| formula | case | method | remark | result |
|---|---|---|---|---|
| the gas-phase reaction SiH3OCH(CH3)2 → SiHOCH(CH3)2 + H2 | - | PBE0-D3(BJ) | not checked against measurements | reaction enthalpy at 298 K 185.8 kJ/mol; reaction entropy at 298 K and 1 bar 109 J/(mol K) |
| gas-phase abstraction Ni(acac)2 + H → Ni(CH3C(O)CHC(CH2)O)(acac) + H2 | acac: acetylacetonate | PW6B95-D3(BJ)//ωB97X-D3(BJ) | the same calculation in ωB97M-V missed its lab check on transition metals' reaction enthalpies; a ground state's spin is unsure | reaction enthalpy at 298 K -45.0 kJ/mol |
| the gas-phase reaction HCN → CN + H | - | r2SCAN-D4//PBE0-D3(BJ) | - | reaction enthalpy at 298 K 519.9 kJ/mol |
| MoO₂Br₂ + Al(CH₃)₂Cl → MoO₂BrCl + Al(CH₃)₂Br (gas-phase ligand exchange) | - | PW6B95-D3(BJ)//ωB97X-D3(BJ) | not checked against measurements | reaction enthalpy at 298 K 6.7 kJ/mol |
| gas-phase reaction MoBr4 + SiH4 → MoHBr3 + SiH3Br | - | r2SCAN-D4//PBE0-D3(BJ) | not checked against measurements | reaction enthalpy at 298 K 45.7 kJ/mol |
| the gas-phase reaction Si(OCH3)3(CH2CH2CH3) + cyclo[CH2SiH2CH2SiH2] → Si(OCH3)2(CH2CH2CH3)(CH2SiH2CH2SiH2OCH3) | second reactant: a molecular model of a carbosilane ring of two Si; surface modeled: a low-k organosilicate | PW6B95-D3(BJ)//ωB97X-D3(BJ) | not checked against measurements | reaction enthalpy at 298 K -78.1 kJ/mol |
| gas-phase reaction CH2CHOH → CH2CHO + H | - | rev-vdW-DF2//PBE0-D3(BJ) | not checked against measurements | reaction enthalpy at 298 K 349.6 kJ/mol |
| gas-phase reaction HfCl4 + Si(OH)(OSiH3)3 → Hf(OH)Cl3 + SiCl(OSiH3)3 | second reactant: a molecular model of a lone silanol; surface modeled: silica | CCSD(T)//ωB97X-D3(BJ) | not checked against measurements | reaction enthalpy at 298 K 26.0 kJ/mol |
| gas-phase reaction Zr(CH3)2Cp2 → Zr(CH2)Cp2 + CH4 | - | optB88-vdW//PBE0-D3(BJ) | not checked against measurements | reaction enthalpy at 298 K 141.4 kJ/mol |
| gas-phase reaction NbCp(CO)4 → Nb(CO)4 + Cp | - | r2SCAN-D4//PBE0-D3(BJ) | not checked against measurements | reaction enthalpy at 298 K 436.9 kJ/mol |
| gas-phase silyl group transfer between TaBr₅ and SiH₄ producing Ta(SiH₃)Br₄ and HBr | - | ωB97M-V//ωB97X-D3(BJ) | not checked against measurements | reaction enthalpy at 298 K 108.8 kJ/mol; Gibbs energy of reaction at 100 °C and 1 bar 102.7 kJ/mol; Gibbs energy of reaction at 200 °C and 1 bar 101.2 kJ/mol; Gibbs energy of reaction at 300 °C and 1 bar 99.5 kJ/mol; Gibbs energy of reaction at 400 °C and 1 bar 97.8 kJ/mol |
| the gas-phase abstraction TiF4 + SiH3 → TiF3 + SiH3F | - | r2SCAN-D4//ωB97X-D3(BJ) | the same calculation in ωB97M-V missed its lab check on transition metals' reaction enthalpies | reaction enthalpy at 298 K -30.7 kJ/mol |
| gas-phase reaction SiH2(CH3)2 → SiHCH3 + CH4 | - | PBE0-D3(BJ) | not checked against measurements | reaction enthalpy at 298 K 232.1 kJ/mol; reaction entropy at 298 K and 1 bar 150 J/(mol K) |
| gas-phase reaction CH3CH2I → C2H4 + HI | - | rev-vdW-DF2//PBE0-D3(BJ) | not checked against measurements | reaction enthalpy at 298 K 90.1 kJ/mol |
| the gas-phase reaction Sc(Me-amd)3 → Sc(CH3NC(CH2)NCH3)(Me-amd) + HMe-amd | HMe-amd: N,N'-dimethylacetamidine, Me-amd: N,N'-dimethylacetamidinate | ωB97M(2)//PBE0-D3(BJ) | not checked against measurements | reaction enthalpy at 298 K 276.0 kJ/mol |
| gas-phase reaction WCl₅ + HI → WCl₄I + HCl | - | PBE0-D3(BJ)//ωB97X-D3(BJ) | the same calculation in ωB97M-V missed its lab check on transition metals' reaction enthalpies; strong spin-orbit coupling is left out | reaction enthalpy at 298 K -7.1 kJ/mol |